When the reaction SiH3(NiPr2) → SiH3* + NiPr2* (SiH3(NiPr2) = (diisopropylamino)silane) on bare (0001) face of ruthenium (lateral cell area: 1.01 nm²) is calculated with optB88-vdW//r²SCAN+rVV10 (remark: r2SCAN+rVV10 missed its lab check on barriers), the apparent barrier (transition state vs. separated reactants) is -2.18 eV.

When the reaction Si-C + NH3 → Si-NH2 + H-C of one molecule with one Si-C bond in hydrogenated amorphous silicon carbide (SiC:H) with 42% H (modelled as Si40C44H60) (at one 1.91 Å bond picked as typical, with the attacked Si bonded to 4 C, and the leaving C to 1 H and 3 Si at angles of 107°, 111° and 115° to the bond) is calculated with PBE0-D3(BJ) on r²SCAN+rVV10 geometries (remark: barely checked against measurements; the glass is a bond-switching model; probably about 0.2 eV too low, to judge by coupled cluster on molecules), the barrier height ΔE‡ relative to the infinitely separated molecule and glass is 3.88 eV and the activation energy relative to the molecule's lowest-energy state next to the bond is 2.04 eV.

We ran optB88-vdW//r²SCAN+rVV10 on the reaction [C2H3O2]* + Ru(C6H6)(chd) → [C2H3O2]Ru(C6H6)* + chd (Ru(C6H6)(chd) = (benzene)(1,3-cyclohexadiene)ruthenium) at a full inhibitor layer of acetic acid (bound by AcOH + NH2* → C2H3O2* + NH3; 4.3 per nm²) on amorphous Si3N4 surface with 4.3 NH2 nm⁻² and 4.3 NH nm⁻² (lateral cell area: 1.16 nm²) (remark: not checked against measurements; from a constrained structure, not a true saddle; its edge-sharing tetrahedra may be unusually reactive; one patch of a glass that a learned potential made; the slab has a lower form; the true top may be higher) and found that its apparent barrier (transition state vs. separated reactants) is 2.33 eV and its ETS − EIS, with the adsorbed state as initial state (IS) is 3.35 eV.

We ran HSE06-D3(BJ)//r²SCAN+rVV10 with a ωB97M-V cluster correction on the etch step (*CH2)(*O)2SiF + HF(g) + NH3(g) → (*CH2)(*O)SiF2 + *OH + NH3(g) (HF breaking the Si-O back bond, with NH3 as the proton's relay; CH2 in place of one of the site's O neighbours) on α-cristobalite SiO2(101) surface with 4.9 single silanols/nm² (periodic slab with a lateral area of 1.63 nm²) (remark: r2SCAN+rVV10 missed its lab check on barriers) and found that its E(TS) − E(separated reactants) is -0.35 eV and its energy barrier for the reverse reaction, starting from an intermediate is 0.17 eV.

When the reaction HfCl4 → HfCl3* + Cl* at a full inhibitor layer of thiophene (bound by thiophene → C4H4S*; 2.7 per nm²), less one molecule per cell, on bare (110) face of tungsten (lateral cell area: 1.48 nm²) is calculated with rev-vdW-DF2//r²SCAN+rVV10 (remark: not checked against measurements; an unconfirmed saddle), the apparent barrier (transition state vs. separated reactants) is -1.60 eV, the ETS − EIS, with the adsorbed state as initial state (IS) is 0.71 eV and the transition-state energy difference between the inhibited and uninhibited surfaces (inhibited − uninhibited, each at its best site) is 1.02 eV.

When the reaction Si-N + NH3 → Si-NH2 + H-N of one molecule with one Si-N bond in Si40O40N18C10H14 model of amorphous SiOCN with 11 at.% hydrogen (average of 3 typical bonds) is calculated with r²SCAN+rVV10 (remark: barely checked against measurements; the glass is a bond-switching model; probably about 0.2 eV too low, to judge by coupled cluster on molecules; at some sites the attacked bond doesn't fully break; at some sites a higher saddle may lie on the way), the barrier height ΔE‡ relative to the infinitely separated molecule and glass is 2.77 eV.

When the reaction As-Se + H2O → As-OH + H-Se of one molecule with one As-Se bond in amorphous As2Se3 network (scission of a representative 2.43 Å bond, with 3 Se around the attacked arsenic and 2 As subtending 98° at the leaving selenium) is calculated with r²SCAN on r²SCAN+rVV10 geometries (remark: barely checked against measurements; a learned potential made the glass; probably about 0.2 eV too low, to judge by coupled cluster on molecules), the barrier height ΔE‡ relative to the infinitely separated molecule and glass is 1.48 eV and the activation energy relative to the molecule's lowest-energy state next to the bond is 1.58 eV.

We ran r²SCAN+rVV10 on the reaction Mo(cht)(CO)3 → Mo(cht)(CO)2* + CO (Mo(cht)(CO)3 = tricarbonyl(cycloheptatriene)molybdenum) at a full inhibitor layer of bis(dimethylamino)dimethylsilane (bound by SiMe2(NMe2)2 + H* → SiC4H12N* + C2H7N; 1.8 per nm²), less one molecule per cell, on amorphous Al2O3 surface bearing 7.2 OH groups per nm² (lateral cell area: 1.11 nm²) (remark: not checked against measurements; one patch of a glass that a learned potential made; the slab has a lower form) and found that its apparent barrier (transition state vs. separated reactants) is 0.35 eV, its ETS − EIS, with the adsorbed state as initial state (IS) is 1.50 eV, its transition-state energy difference between the inhibited and uninhibited surfaces (inhibited − uninhibited, each at its best site) is 0.16 eV, its ΔE, separated reactants → adsorbed products is -0.03 eV and its E(separated products) − E(separated reactants) is -0.21 eV.